Simulation summary

With r2SCAN+rVV10//rev-vdW-DF2, we obtain for the dissociation of adsorbed Hf(NH)I into adsorbed Hf(NH) and I on the Hf/N-terminated HfN(100) surface (remark: this method puts whole depositions too far uphill; the program warned about an electronic state) a reaction energy relative to isolated adsorbed species, without coadsorbate interactions of 0.78 eV.